- monoclinic gallium(III) oxide, substitutional Be impurity at the Ga site neighboring a substitutional In impurity at the Ga site, charge -1, on the Ga site with 4 O at 1.84 to 1.87 Å and the Ga site with 6 O at 1.94 to 2.07 Å, atom: Be with 4 O at 1.65 to 1.80 Å, part of the defect: r2SCAN ΔSCF (remark: such values missed their lab check, which had only other elements; functionals differ on Be's initial-state shifts) initial-state contribution to the Be 1s core-level shift relative to substitutional Be on the Ga site in charge state -1 -0.04 eV, Be 1s XPS shift due to final-state effects (referenced to beryllium substituting for gallium in the -1 charge state) -0.03 eV